First-principles data

Formula	System	Theory	Remark	Energy above the polar Pca2_1 film [meV per formula unit]
non-polar orthorhombic (Pbcn) HfO2 with Ba on 3.12% of the cation sites and compensating vacancies on 1.56% of the O sites	clamped to the polar phase's (001) plane at +1% biaxial strain, in its own lowest orientation, one quasi-random Hf31BaO63 cell	PBEsol	not checked against measurements	97.0
scandium-doped ZrO2 in the polar Pca2_1 phase, Sc on 6.25% of cation sites with compensating V_O on 1.56% of O sites	-1% biaxial strain relative to the polar phase's (111) plane, lowest-energy orientation for this phase, one Zr30Sc2O63 SQS cell	r2SCAN+rVV10	not checked against measurements	-0.6
monoclinic polymorph of HfO2 (space group P21/c)	pinned to the (011) surface mesh of the polar phase at 0% biaxial strain, own lowest-energy film orientation	HSE06 on r2SCAN+rVV10 geometries	not checked against measurements	22.1
tetragonal P42/nmc HfO2 with Ca substituting 3.12% of the cation sites and charge-compensating vacancies on 1.56% of the O sites	0% biaxial strain relative to the polar phase's (111) plane, lowest-energy orientation for this phase, one Hf31CaO63 SQS cell	r2SCAN	the same calculation in r2SCAN+rVV10 missed its lab check; the tetragonal cell is distorted, and is tetragonal only on average	54.0